NbWZr2S8 [P3m1] (at 0.5 GPa) was studied in r2SCAN+D3(BJ), where its volumetric change equals -1.272 %.
Within vdW-DF3-opt2, Bi2 Ca1 Mg1 Rb2 [P-4m2, no. 115] is found to have an enthalpy of formation of -0.65 eV atom⁻¹.
Within PBEsol, Nb6FeRh [Pm-3] is found to have a DOS near E_F (about ±0.2 eV) of 0.757 states/eV per atom, a Voigt–Reuss–Hill shear modulus of 87.55 GPa, a VRH Young's modulus of 231.5 GPa, an elastic modulus C11 of 409.1 GPa, an elastic modulus C12 of 120.7 GPa and an elastic modulus C44 of 61.92 GPa.
Within PET-OMat-S (machine-learned potential), Ge4 Si7 Sn1 [Cm, no. 8] (-1% (010) biaxial strain) is found to have an E_strained − E_unstrained of 2.318 meV/atom and a mean in-plane stress (negative in compression) of -1.647 GPa.